First-principles data

DFT-LDA run on BaAu₂Sn₂(1 0 0) slab (space group P4/nmm), film 7.1 angstroms in thickness (remark: doubtful) finished: density of electronic states g(E) within roughly 0.2 eV on either side of the Fermi level = 0.737 states/eV per atom
GGA-PBEsol run on BaNi3P2 (space group C2/m), (100) surface, 19.8 Å film finished: density of electronic states g(E) within roughly 0.2 eV on either side of the Fermi level = 0.700 states/eV per atom
rev-vdW-DF2 run on PdPb₂(1 0 0) slab (space group I4/mcm), film 10.3 angstroms in thickness (remark: doubtful) finished: density of electronic states g(E) within roughly 0.2 eV on either side of the Fermi level = 0.637 states/eV per atom
r2SCAN+D3(BJ) run on Sc₄SnBiN₂(112̄0) slab (space group P6̄m2), film 8.3 angstroms in thickness finished: density of electronic states g(E) within roughly 0.2 eV on either side of the Fermi level = 0.636 states/eV per atom
DFT-LDA run on RhAg₂Zn₅(1 0 0) slab (space group I4/mmm), film 5.9 angstroms in thickness (remark: doubtful) finished: density of electronic states g(E) within roughly 0.2 eV on either side of the Fermi level = 0.335 states/eV per atom
MS-B86bl run on Co₅Pd(1 1 0) slab (space group P4/mmm), film 7.2 angstroms in thickness finished: density of electronic states g(E) within roughly 0.2 eV on either side of the Fermi level = 0.870 states/eV per atom, DOS spin polarization near EF = -55.64 %, maximum local spin moment = 2.020 μB
HSE run on Nb5V (space group C2/m), (110) surface, 6.1 Å film finished: density of electronic states g(E) within roughly 0.2 eV on either side of the Fermi level = 0.862 states/eV per atom
rVV10 run on BiIn₂SbTe₆ (space group Pm) finished: density of electronic states g(E) within roughly 0.2 eV on either side of the Fermi level = 0.141 states/eV per atom
HSE run on YSc₄(1 1 0) slab (space group I4/mmm), film 7.0 angstroms in thickness finished: density of electronic states g(E) within roughly 0.2 eV on either side of the Fermi level = 1.407 states/eV per atom
r²SCAN run on Mg4La2AuAg (space group Amm2), (110) surface, 9.9 Å film finished: density of electronic states g(E) within roughly 0.2 eV on either side of the Fermi level = 0.704 states/eV per atom
HSE run on Cu₈Ge(1 0 0) slab (space group I4/mmm), film 7.6 angstroms in thickness finished: density of electronic states g(E) within roughly 0.2 eV on either side of the Fermi level = 0.290 states/eV per atom
r²SCAN run on WB, (100) film, ~10 Å thick, outermost W replaced by Mo finished: density of electronic states g(E) within roughly 0.2 eV on either side of the Fermi level = 0.471 states/eV per atom
r2SCAN+SOC run on Ca₂GaAl₂(0 1 0) slab (space group C2/m), film 4.5 angstroms in thickness finished: density of electronic states g(E) within roughly 0.2 eV on either side of the Fermi level = 0.513 states/eV per atom
r²SCAN run on RhPtNiAl3 (space group P4mm), (110) surface, 8.3 Å film finished: density of electronic states g(E) within roughly 0.2 eV on either side of the Fermi level = 0.455 states/eV per atom
r²SCAN run on Cr2O3, (010) film, about 8 Å thick, with V for the outermost Cr finished: density of electronic states g(E) within roughly 0.2 eV on either side of the Fermi level = 0.366 states/eV per atom, DOS spin polarization near EF = 99.97 %, maximum local spin moment = 2.918 μB
vdW-DF2 run on Sr₃Mg₂Au₃Sn (space group Amm2) (remark: doubtful) finished: density of electronic states g(E) within roughly 0.2 eV on either side of the Fermi level = 0.571 states/eV per atom